We ran HSEsol on NbP₂ (C2/m) and found that its cell volume per atom is 15 Å³ per atom.